Calculated properties

We ran HSE06 on Nb$_{8}$Ni$_{2}$PdSb$_{4}$ in I-42m, no. 121 and found that its theoretical E$_{gap}$ is 0.00 eV. When La2MgMnO6 in R-3 is calculated with HSE06, the theoretical E$_{gap}$ is 4.03 eV. We ran r²SCAN on LiSrScS3 in P21/m and found that its theoretical E$_{gap}$ is 1.77 eV. When PbTiO$_{3}$ in C2/c, no. 15 is calculated with r²SCAN, the theoretical E$_{gap}$ is 3.01 eV. We ran HSE06 on KMnCl$_{3}$ in Pnma, no. 62 and found that its theoretical E$_{gap}$ is 5.54 eV. When Pd$_{2}$VAl in P4/mmm, no. 123 is calculated with r²SCAN, the theoretical E$_{gap}$ is 0.00 eV. When C$_{16}$H$_{15}$IN$_{2}$ in P-1, no. 2 is calculated with HSE06, the theoretical E$_{gap}$ is 2.44 eV. When Sc$_{2}$Ru$_{3}$Sn$_{5}$ in I-43m, no. 217 is calculated with r²SCAN, the theoretical E$_{gap}$ is 0.00 eV.